DyAgSe2 (I41md): calculated and measured properties

### Density
| source | value | notes |
|---|---|---|
| expt. | 7.29 g/cm³ | tetragonal, AgYbS2 type, X-ray |
| r²SCANh | 7.23 g/cm³ | calculated |
| r2SCAN | 7.23 g/cm³ | calculated |
| r²SCAN+rVV10 | 7.39 g/cm³ | calculated |
| HSE06 | 7.16 g/cm³ | calculated |